Simulation summary

| compound | space group | system | theory | remark | result |
|---|---|---|---|---|---|
| the aqueous cleavage of the Ge-Ge bond of Ge(GeH3)(OH)2-GeH3 (a cluster model of germanium) by HF2⁻ | - | 4 further explicit waters, etchant at 1 mol/L, associative path | r2SCAN-D4/SMD//B3LYP-D4 | this method missed its lab check; ωB97M-V's barriers for Ge and SiGe are far above those from measured etch rates | activation free energy at 25 °C (largest rise from the reactants or any earlier minimum) 102.6 kJ mol⁻¹; base-10 logarithm of the per-bond Eyring rate in s⁻¹ at 25 °C and an etchant concentration of 1 mol L⁻¹ -5.2 |
| TiN (100) (bare starting surface, added oxygen coverage 16.8 nm⁻²) | - | recoil ejection of O from the surface, 10.56 eV primary knock-on atom O, 3.24 Å deeper than the outermost atom, 2 O–Ti bonds to the slab, directed along the normal toward vacuum, 0.71 nm² cell, 0 K, one simulation | r2SCAN molecular dynamics | - | outward normal displacement of O at t = 59.4 fs 3.50 Å; outward normal displacement of O at t = 74.39 fs 4.02 Å; outward normal displacement of O at t = 89.49 fs 4.54 Å |
| MgZn₇Se₈ | F4̄3m | fluorine in an interstitial position (Fᵢ), atomically ordered alloy | r2SCAN with HSE06 band edges | a lower state may be missing; the host's gap may be too narrow | transition level ε(−/+) measured from the VBM 0.48 eV; transition level ε(−/+) measured down from the CBM 2.01 eV |
| hydrogen interstitial defect in amorphous In-Sn-Zn oxide of metal composition In:Sn:Zn = 3:1:2 | - | site mean | DD-PBE0 | a learned potential made the glass; not checked against measurements | lowest one-hop O–O proton transfer barrier, q = +1 0.62 eV |
| amorphous InGaZnO_x (In/Ga/Zn molar ratio 3/2/1) | - | O atom (bonded to 3 Ga; 2.67 Å from the defect) at interstitial H (charge -1; as H on metal; nearest metals Ga at 1.6 Å, Zn at 1.8 Å, Ga at 2.9 Å, Ga at 3.2 Å and In at 3.4 Å) | HSE06 on r2SCAN geometries | such values missed their lab check; a learned potential made the glass; usually not the lowest form at this charge | C_Q(¹⁷O) 6.48 MHz |
| Y-doped InP (F-43m, 6.1×10²⁰ cm⁻³, 3.12% of In sites substituted) | - | ordered neutral dopants, r2SCAN+rVV10 lattice parameters of the pristine host, spin-orbit coupling neglected | HSE06 on r2SCAN geometries | not checked against measurements | centre of the Y d level in the conduction band measured from the top of the valence band 3.03 eV; lowest energy of the yttrium d level in the conduction band, referenced to the top of the valence band 3.03 eV; maximum energy of the Y d band within the conduction band (VBM = 0) 3.03 eV; filling factor of the Y d level inside the conduction band (CB) 0.0 %; Y contribution to the Y d-derived level in the conduction band 31 % |
| OH-terminated α-cristobalite SiO₂(101) with 4.9 OH nm⁻² as single silanols | - | reaction Ta-O-H* + GaMe3 → Ta-O-GaMe2* + CH4 (next cycle's ligand exchange; following O-H* + TaCl5 → O-TaCl4* + HCl and then O-TaCl4* + H2O → O-TaCl3(OH)* + HCl and then O-TaCl3(OH)* + H2O → O-TaCl2(OH)2* + HCl and then O-TaCl2(OH)2* + H2O → O-TaCl(OH)3* + HCl and then O-TaCl(OH)3* + H2O → O-Ta(OH)4* + HCl; the grafted Ta is bonded to one O and one OH of the surface), in-plane supercell area of 1.63 nm² | r2SCAN+rVV10 | other bonds change too | final length of the Ga-O bond formed in the reaction 2.03 Å |
| amorphous GaZnO_x (Ga/Zn = 1/5) | - | O atom (bonded to 1 Ga and 2 Zn; to 2 Ga and 2 Zn without the defect; 2.26 Å from the defect) at an O vacancy holding one H (charge +1; as H on metal; the missing O was bonded to 1 Ga and 3 Zn; nearest metals Zn at 1.9 Å, Ga at 2.0 Å, Zn at 2.0 Å, Zn at 2.4 Å and Zn at 3.1 Å) | r2SCAN | such values missed their lab check; a learned potential made the glass | C_Q(¹⁷O) 3.81 MHz; electric field gradient asymmetry parameter 0.51 |
| bare Cu₂O(111) surface | - | C atom (in C11H19O2; bonded to H and 2 C) of reacted 2,2,6,6-tetramethyl-3,5-heptanedione (enol) (split into C11H19O2 (on Cu) and H (on O)), surface coverage 0.81 nm⁻² | r2SCAN ΔSCF on r2SCAN+rVV10 geometries | its lab check passed, but had no case like this; another termination may be more stable; the surface is metastable, as it has a lower form; includes a rearrangement of the slab; other products may be lower; less sure, as electrons probably drifted into a level that the hole pulls down | C 1s binding energy (referenced to the vacuum level of the adsorbate-free surface, calibrated to one measured line) 289.21 eV |
| amorphous GaZnO_x (Ga/Zn = 1/2) | - | H atom (neighbours Zn at 1.58 Å (which has 3 O), Zn at 1.75 Å (3 O); nearest O at 2.56 and 2.75 Å) at interstitial H (charge -1; as H on metal; nearest metals Zn at 1.6 Å, Zn at 1.8 Å, Ga at 3.2 Å, Ga at 3.4 Å and Zn at 3.5 Å) | HSE06 on r2SCAN geometries | such values missed their lab check, which had only other elements; a learned potential made the glass; usually not the lowest form at this charge; includes a lasting rearrangement of the glass | C_Q(²H) 0.074 MHz; electric field gradient asymmetry parameter 0.32 |
| a single Mo adatom on Cu(100) with W in a quarter of its top layer | - | - | PBEsol | the same calculation in r2SCAN+rVV10 missed its lab check on metal adatoms; a lower site may have been missed; the added element's arrangement is assumed; one such structure, met by chance | free-atom-referenced adsorption energy once the atom has entered or restructured the surface -7.232 eV |
| SiH₃CH₃* → SiH₂CH₃* + H* on CoSi₂(111), Si-terminated, 0.7 iPr-DAD nm⁻² precoverage | - | 1.49 nm² cell, iPr-dad: 1,4-diisopropyl-1,4-diazabutadiene | RPBE//rev-vdW-DF2 | not checked against measurements | ΔrE for separately adsorbed species -0.64 eV |
| ZrO₂ (amorphous) | - | reaction Zr-O + H2S → Zr-SH + H-O of one molecule with one Zr-O bond, one representative bond, d(Zr–O) = 2.04 Å, forming ∠Zr–O–Zr = 106° and 142°, attacked Zr bound to 6 O, leaving O to 3 Zr | transition-state theory on r2SCAN+rVV10 | not checked against measurements; a learned potential made the glass; other bonds change too; the attacked bond doesn't fully break; no tunnelling or back reaction | log₁₀ A (pre-exponential factor A in s⁻¹, with zero-point correction, 25 °C) 14.3; log₁₀ A (pre-exponential factor A in s⁻¹, with zero-point correction, 400 °C) 13.6; log₁₀ A (pre-exponential factor A in s⁻¹, with zero-point correction, 900 °C) 13.4 |
| elementary step AlH(CH₃)₂* + NiCl₂* → AlH(CH₃)₂Cl* + NiCl* on Al-terminated NiAl(100) | - | - | harmonic transition-state theory on optB88-vdW//rev-vdW-DF2 | the same calculation in rev-vdW-DF2 missed its lab check on barriers; a bond is so stretched that an adsorbate may be little more than its pieces | log10 of the site-normalized backward rate constant in s⁻¹ at unit coverages, 300 °C 9.6 |
| one S atom on free-standing monolayer h-BN with a 21.8° tilt boundary of pentagons and heptagons, with B-B bonds | - | the relaxed defect's two sides differ, and one is called the upper | HSE06-D3(BJ) on r2SCAN+rVV10 geometries | r2SCAN+rVV10 missed the one such barrier measured; bonds of the sheet break open; a lower site may be missing; the atom probably desorbs more easily than it passes; partly strain, at r2SCAN+rVV10's lattice constant | Eb (from above, from the landing site) 4.87 eV; bottom-to-top penetration barrier from the landing site 4.05 eV |
| Ru₂Al₃ | I4/mmm | substitutional yttrium impurity at the aluminum site (Y_Al), most favorable crystallographically distinct site, rich conditions limited only by the pure elements or spontaneous vacancies, no other intermetallics or compounds included | optB86b-vdW on r2SCAN geometries | not checked against measurements | Y impurity formation energy in the Ru-rich limit, referenced to bulk Y 0.11 eV; Y impurity formation energy in the Al-rich limit, referenced to bulk Y 1.23 eV |
| Ag | Fm-3m | Os migration by the vacancy mechanism, on Ag's site, paired with a vacancy of Ag | RPBE on r2SCAN geometries | the same calculation in r2SCAN missed its lab check on differences between solutes | intrinsic diffusion activation energy (equilibrium vacancies) 1.98 eV; activation energy of diffusion at a fixed vacancy concentration 1.35 eV |
| indium-doped wurtzite GaN (16.7% of cation sites) | - | (0001) film, biaxial strain ε = -3%, one Ga₄₀In₈N₄₈ quasirandom cell, lowest-lying unconstrained +P to −P path found, 48 f.u. | HSE06 on r2SCAN+rVV10 geometries | - | calculated energy band gap (at the transition state) 2.68 eV |
| wurtzite gallium(III) nitride | P6₃mc | vacancy–magnesium defect pair (V_Ga–Mg_Ga), overall spin moment 2 μB when the defect charge is -2, 1 μB when it is -3 | HISS | the pair isn't bound at some charges; this method missed its lab check | transition level ε(3−/2−) measured from the VBM 2.63 eV; transition level ε(3−/2−) measured down from the CBM 1.43 eV |
| beta-gallia | C2/m | vacancy–fluorine defect pair (V_Ga–F_O), Ga site with 4 O neighbours at a mean 1.84 Å and O site with 3 Ga neighbours at a mean 1.91 Å, magnetic moment 1 μ_B at q = -1 and 0 μ_B at q = -2, metastable configuration at q = -2 | HSE06 | such energies were too low in their lab check | vertical emission energy for radiative capture of an electron by the defect in charge state -1 0.68 eV; vertical photoionization energy for electron emission from charge state -2 3.21 eV |
| zinc-blende gallium(III) arsenide | - | silicon–oxygen defect pair (Si_As–O_As), charge -1, spin 1/2, about C1 symmetry, nucleus: As with 4 Ga at 2.44 to 2.47 Å, 2.47 Å from the atom with the most spin | PBEsol on HSE06 geometries | this charge is never the stable one | N↑ − N↓ in the atom's Voronoi cell 0.047 electrons |
| platinum cluster (n = 4) on a bare RuO₂(110) substrate | - | non-reacted adsorption configuration | r2SCAN+rVV10 | this method missed its lab check; the slab's magnetism may be an artefact | energy change on going from the flat-lying to the heaped or upright form -0.04 eV |
| CH₂CHCHCH₂ on Al-terminated Ni₂Al₃(101̄1) | - | - | rev-vdW-DF2 | - | adsorption-induced change in zero-point energy 0.03 eV; net atoms-in-molecules (AIM) charge of the adsorbate -1.46 e; adsorption-induced work function shift Δφ for a surface area of 1.21 nm² per adsorbate -0.09 eV; highest adsorbate normal-mode frequency (harmonic approximation) 3034 cm^-1 |
| aqueous conversion of [Fe(C2H3O2)2(H2O)4] (octahedral, quintet, ligand bound by 2 carboxyl O) to [Fe(C2H3O2)2(H2O)3] (octahedral, quintet, ligand bound by 3 carboxyl O) | - | balanced by liquid water; ligand, in any protonation state: acetate | ωB97M-V/SMD//B3LYP-D4 with no outer waters | not checked against measurements | standard Gibbs energy difference (products − reactants) at 25 °C -4.3 kJ mol⁻¹ |
| amorphous InGaZnO_x (In/Ga/Zn molar ratio 2/3/1) | - | In atom (with a share of the trapped electrons; neighbours O at 2.15, 2.23, 2.23 and 2.38 Å; nearest metal Ga at 2.70 Å; 1.59 Å from the defect) at an O vacancy with one H 2.5 Å away (charge -1; as H on metal; the missing O was bonded to 2 In, 1 Ga and 1 Zn; the metals nearest to the vacant site are In at 1.6 Å, Ga at 1.7 Å, Zn at 2.3 Å, In at 2.6 Å and In at 3.5 Å) | r2SCAN ΔSCF | not checked against measurements; a learned potential made the glass; metals trap two of the electrons, and in HSE06 such forms are almost never as stable as charge +1; without the cell's charged background, about 0.2 eV higher per unit of positive charge | XPS chemical shift ΔEb of the In 3d level relative to its mean in the defect-free film -0.08 eV |
| alpha-AlF₃ (011̄2) slab with one surplus AlF₃ formula unit on the surface | - | ligand transfer F* + HI → I* + HF, which hands I to the added Al atom (originally bonded to 5 F), surface area of 1.92 nm² per cell | transition-state theory on rev-vdW-DF2//r2SCAN+rVV10 | r2SCAN+rVV10 missed its lab check on barriers; the barrier may be largely the molecule's release from another site | log10 of the rate of passing over the activation barrier in s⁻¹ per available site, gas reactant at 1 Torr, 150 °C -6.8; log10 of the rate of passing over the activation barrier in s⁻¹ per available site, gas reactant at 1 Torr, 250 °C -5.1; log10 of the rate of passing over the activation barrier in s⁻¹ per available site, gas reactant at 1 Torr, 350 °C -3.9; log10 of the rate constant (s⁻¹) from the adsorbed state at 150 °C -4.2; log10 of the rate constant (s⁻¹) from the adsorbed state at 250 °C -1.0; log10 of the rate constant (s⁻¹) from the adsorbed state at 350 °C 1.1 |
| antipolar orthorhombic (Pbca) Hf0.5Zr0.5O2 with Al on 3.12% of the cation sites and P on 3.12% of the cation sites | - | stress-free, one quasi-random Hf15Zr15AlPO64 cell | LDA | not checked against measurements | calculated energy band gap (counting any defect levels) 3.79 eV |
| rutile germanium oxide | P4₂/mnm | substitutional platinum impurity at the germanium site (Pt_Ge), charge +1, spin 1/2, about D2h symmetry, nucleus: Ge with 6 O at 1.85 to 1.92 Å, 2.94 Å from the atom with the most spin, mean of 2 alike | DD-PBE0 on HSE06 geometries | the isotropic part lacks core polarization | isotropic hyperfine coupling A_iso of the ⁷³Ge nucleus 1.97 MHz; b(⁷³Ge) (hyperfine tensor with A∥ = a + 2b) -0.04 MHz |
| fluorinated monoclinic HfO2(001), with 7.6 bridging F per nm² | - | surface Hf atom (bonded to 4 O and 2 F, and to Br of the adsorbate; 0.9 Å below the adsorbate-free surface's top heavy atom) beside reacted HBr (split into Br (on Hf) and H (on O)), coverage 0.95 per nm² | PBEsol ΔSCF on r2SCAN+rVV10 geometries | its lab check passed, but had no case like this; one of several forms of this termination; the surface is metastable, as it has a lower form; other products may be lower; less sure for a transition metal in a compound | Hf 4f7/2 binding energy shift relative to the substrate peak 0.43 eV |
| TiSi₂O₆ (amorphous) | - | one CO2 molecule, at one cell's bottleneck, in a ring of 3 Ti, 5 Si and 8 O atoms, centred 2.22 Å from the nearest atom of the undisturbed glass, closest contact O to O 2.50 Å, at the transition state | r2SCAN+rVV10 | a learned potential made the glass; bonds of the glass change; for the intact gas, which may also react with the glass; counted from a lower form of the glass | q_Bader(molecule) -0.04 e; bond length (maximum over the molecule's bonds) 1.166 Å; displacement of the most displaced atom of the amorphous host 0.77 Å; deformation energy of the glass 0.58 eV |
| β-silicon nitride | - | hydrogen–vacancy defect pair (Hᵢ–V_Si), total spin moment of 0 μB in the +1 charge state and 1 μB in the 0 charge state, with a metastable structure in the 0 charge state | HSE06 + one-dimensional multiphonon theory | the same atoms are lower as another defect; such values missed their lab check badly, and real capture can be far faster | direct multiphonon hole capture cross-section at 300 K, charge state 0 5.2e-16 cm²; direct multiphonon hole capture cross-section at 150 K, charge state 0 7.3e-16 cm²; direct multiphonon hole capture cross-section at 450 K, charge state 0 4.2e-16 cm²; direct multiphonon rate coefficient for hole capture at T = 300 K into the defect with initial charge q = 0 6e-09 cm³/s; apparent activation energy Eσ for hole capture at charge 0, from the cross-section near 300 K -0.01 eV |
| Rh(100): cyclo[CH₂CH₂CH₂CH₂CH₂CH]* → cyclo[CH₂CH₂CH₂CH₂CHCH]* + H* | - | - | r2SCAN+rVV10//rev-vdW-DF2 | not checked against measurements | ΔrE for separately adsorbed species -0.46 eV |